Calculated properties

formula; symmetry; method; volume-normalized absorption cross section of a small nanosphere in water (400–700 nm) [μm²/μm³]; volume-normalized absorption cross section of a small nanosphere in water (700–1350 nm) [μm²/μm³]
CoAl2; Fd-3m; DFT (r2SCAN); 14; 4.1